Computed values

V-Pt compound V$_7$Pt (No. 139), (100)-oriented surface, t$_{film}$ = 10.5 Å by HSE06 hybrid DFT -> E$_{vac}$ − E$_F$ 4.82 eV
lanthanum nickel germanide (LaNiGe) (No. 194), (11$\bar{2}$0)-oriented surface, t$_{film}$ = 4.1 Å by HSE06 hybrid DFT -> E$_{vac}$ − E$_F$ 3.78 eV
niobium platinum silicide (NbPtSi) (No. 62), (010)-oriented surface, t$_{film}$ = 9.5 Å by HSE06 hybrid DFT -> E$_{vac}$ − E$_F$ 4.62 eV
chromium manganese iridium silicide (CrMnIrSi) (No. 216), (110)-oriented surface, t$_{film}$ = 4.1 Å by r2SCAN meta-GGA -> E$_{vac}$ − E$_F$ 4.33 eV
Nb3Ru, (010) film, about 9 Å thick ({110} on the underlying cubic axes), with Mo for the outermost Nb by HSE06 hybrid DFT -> E$_{vac}$ − E$_F$ 4.53 eV
TaZn3 (P63/mmc), (0001) surface, 11.1 Å film by optB86b-vdW -> E$_{vac}$ − E$_F$ 4.40 eV
Ta-Cu-Al compound Ta$_3$Cu$_2$Al$_3$ (No. 156), (11$\bar{2}$0)-oriented surface, t$_{film}$ = 4.4 Å by r2SCAN meta-GGA -> E$_{vac}$ − E$_F$ 4.27 eV
Ti-W compound TiW$_4$ (No. 87), (110)-oriented surface, t$_{film}$ = 14.9 Å by DFT (PBEsol) -> E$_{vac}$ − E$_F$ 4.18 eV
silver tin manganese telluride (AgSnMnTe$_3$), (001)-oriented film, thickness t ≈ 9 Å (ordered-cell indices), S substitution at the outermost Te sites by HSE06 hybrid DFT -> E$_{vac}$ − E$_F$ 5.10 eV
gold zinc germanide (Au$_4$ZnGe) (No. 70), (100)-oriented surface, t$_{film}$ = 9.4 Å by HSE06 hybrid DFT -> E$_{vac}$ − E$_F$ 4.56 eV
vanadium oxide (VO) (No. 129), (100)-oriented surface, t$_{film}$ = 9.8 Å by r2SCAN meta-GGA -> E$_{vac}$ − E$_F$ 3.15 eV
Zr-Pt-Pd-In compound ZrPtPdIn (No. 216), (110)-oriented surface, t$_{film}$ = 6.9 Å by HSE06 hybrid DFT -> E$_{vac}$ − E$_F$ 4.05 eV
Mg2HfZr3N6 (C2/m), (010) surface, 9.5 Å film by DFT (PBEsol) -> E$_{vac}$ − E$_F$ 2.85 eV
V2Co2Au (P4/mbm), (100) surface, 13.6 Å film by r2SCAN meta-GGA -> E$_{vac}$ − E$_F$ 4.23 eV
Ni (No. 166), (0001)-oriented surface, t$_{film}$ = 12.0 Å by HISS (remark: doubtful: the cells may be in different spin or electronic states, so their differences needn't come from the stated change) -> E$_{vac}$ − E$_F$ 4.24 eV [observed: Ni (Fm-3m): work function = 5.15 eV (clean metal electrode)]
Hf5In2 (C2/m), (100) surface, 6.3 Å film by HSE06 hybrid DFT -> E$_{vac}$ − E$_F$ 3.42 eV
Mg-Ni-Ga compound Mg$_2$NiGa$_3$ (No. 63), (010)-oriented surface, t$_{film}$ = 4.2 Å by HSE12 -> E$_{vac}$ − E$_F$ 3.89 eV
UAsS (No. 129), (100)-oriented surface, t$_{film}$ = 9.5 Å by rVV10 (remark: doubtful: the cell isn't fully relaxed) -> E$_{vac}$ − E$_F$ 4.07 eV
Ta-Ga-Al compound TaGa$_2$Al, (100)-oriented film, t$_{film}$ ≈ 11 Å, surface ∥ parent {110}_tet, Cd replacing the outermost Al by HISS -> E$_{vac}$ − E$_F$ 3.99 eV
palladium telluride (Pd$_3$Te), (110)-oriented film, roughly 14 Å in thickness, outermost Pd sites occupied by Pt by HSE06 hybrid DFT (remark: doubtful: the cells may differ in a second way, such as a distortion that only some of them made, so their differences needn't come from the stated change) -> E$_{vac}$ − E$_F$ 4.76 eV
hcp Sn (P63/mmc), (11-20) surface, 6.7 Å film by vdW-DF2 -> E$_{vac}$ − E$_F$ 4.30 eV [observed: Sn (A5, I41/amd): work function = 4.31 eV (photoelectric)]
Ti-Nb-Ru compound Ti$_2$NbRu$_3$ (No. 123), (110)-oriented surface, t$_{film}$ = 8.7 Å by r2SCAN meta-GGA -> E$_{vac}$ − E$_F$ 4.54 eV
Y$_6$Sb$_5$Se (No. 12), (010)-oriented surface, t$_{film}$ = 19.2 Å by r2SCAN meta-GGA -> E$_{vac}$ − E$_F$ 3.86 eV
Co3Al (P-6m2), (11-20) surface, 7.7 Å film by r2SCAN meta-GGA -> E$_{vac}$ − E$_F$ 4.33 eV
indium gold antimonide (InAu$_2$Sb) (No. 166), (11$\bar{2}$0)-oriented surface, t$_{film}$ = 10.4 Å by HSE12s -> E$_{vac}$ − E$_F$ 4.54 eV
Ag-Cu compound Ag$_2$Cu$_5$ (No. 139), (101)-oriented surface, t$_{film}$ = 8.2 Å by HSE06 hybrid DFT -> E$_{vac}$ − E$_F$ 4.21 eV
chromium phosphide (CrP$_4$) (No. 15), (001)-oriented surface, t$_{film}$ = 10.6 Å by vdW-DF2 -> E$_{vac}$ − E$_F$ 5.53 eV
Ag-Cu compound Ag$_3$Cu (No. 123), (110)-oriented surface, t$_{film}$ = 4.0 Å by HSE06 hybrid DFT (remark: doubtful) -> E$_{vac}$ − E$_F$ 4.34 eV
Ru-Al compound Ru$_2$Al$_3$ (No. 139), (110)-oriented surface, t$_{film}$ = 6.5 Å by DFT-LDA -> E$_{vac}$ − E$_F$ 4.83 eV
zirconium rhenium sulfide (ZrReS$_4$), $\mathrm{Re_{Zr}}^{0}$ in a sheet, 36-atom simulation cell by DFT (PBEsol) -> E$_{vac}$ − E$_F$ 5.63 eV
Ti2Co3Al2 (R3m), (11-20) surface, 4.1 Å film by r2SCAN meta-GGA (remark: doubtful) -> E$_{vac}$ − E$_F$ 3.94 eV
Y2RuNi (Fm-3m), (110) surface, 7.1 Å film by HSEsol -> E$_{vac}$ − E$_F$ 3.67 eV